DFT results

When the recoil ejection of TiO3 from the surface of initially bare TiN(100), then modified (N replaced by O: 8.4 per nm²) (kick along the outward normal to the group TiO3 as a whole with ligands that it shared with its neighbours, which has 2 Ti-N and 12 O-Ti bonds to the surface and whose Ti lies 0.36 Å below the highest atom, 0.71 nm² cell at 0 K, one trajectory after a recoil of 23.21 eV, the departing fragment being the kicked atoms with any ligands that hung on them, less any that have broken away) is calculated with r²SCAN molecular dynamics, the height gained by the departing fragment at t = 7.99 fs is 0.54 Å, the height gained by the departing fragment at t = 16.32 fs is 1.06 Å, the height gained by the departing fragment at t = 24.79 fs is 1.54 Å, the height gained by the departing fragment at t = 34.92 fs is 2.04 Å, the height gained by the departing fragment at t = 47.18 fs is 2.54 Å and the height gained by the departing fragment at t = 60.99 fs is 3.01 Å. We ran r²SCAN molecular dynamics on the recoil ejection of HfF from the surface of hydroxylated monoclinic HfO2(001), with 7.6 bridging OH per nm², then modified (added HF: 5.7 per nm²) (13.02 eV recoil of HfF as a whole along the outward surface normal, 5 Hf-O and 1 Hf-F bonds to the surface, Hf 1.93 Å below the highest atom, 1.06 nm² cell, 0 K, single trajectory, departing fragment = kicked atoms plus any ligands still attached, minus any atoms that broke away) (remark: may be off, as the trajectory didn't conserve energy well) and found that its height gained by the departing fragment at t = 200.8 fs is 3.50 Å, its height gained by the departing fragment at t = 263.8 fs is 4.01 Å, its height gained by the departing fragment at t = 347.6 fs is 4.50 Å, its height gained by the departing fragment at t = 435.7 fs is 5.00 Å and its height gained by the departing fragment at t = 515.44 fs is 5.50 Å. We ran r²SCAN molecular dynamics on the recoil ejection of AlF from the surface of clean Al(111) surface after addition of 14.5 F/nm² (kick along the outward normal to the group AlF as a whole, which has 1 Al-Al and 4 Al-F bonds to the surface and whose Al lies 1.46 Å below the highest atom, 0.83 nm² cell at 0 K, one trajectory after a recoil of 8.315 eV, the departing fragment being the kicked atoms with any ligands that hung on them, less any that have broken away) and found that its height gained by the departing fragment at t = 9 fs is 0.51 Å, its height gained by the departing fragment at t = 20.97 fs is 1.06 Å, its height gained by the departing fragment at t = 34.83 fs is 1.52 Å, its height gained by the departing fragment at t = 55.68 fs is 2.05 Å, its height gained by the departing fragment at t = 79.76 fs is 2.55 Å and its height gained by the departing fragment at t = 105.59 fs is 3.02 Å. We ran r²SCAN molecular dynamics on the recoil ejection of GaF from the surface of rearranged form of fluorinated β-Ga2O3(010), with terminal F and bridging F (collective outward surface-normal recoil of 14.49 eV on GaF with its co-shared ligands, 2 Ga-O, 3 Ga-F and 1 F-Ga substrate bonds, Ga 1.57 Å below the highest atom, 1.37 nm² cell, 0 K, one trajectory, ejecta = kicked atoms and ligands that came along, less those that separated) and found that its height gained by the departing fragment at t = 112.87 fs is 3.52 Å, its height gained by the departing fragment at t = 143.93 fs is 4.04 Å, its height gained by the departing fragment at t = 164.51 fs is 4.54 Å, its height gained by the departing fragment at t = 185.03 fs is 5.03 Å and its height gained by the departing fragment at t = 211.72 fs is 5.52 Å.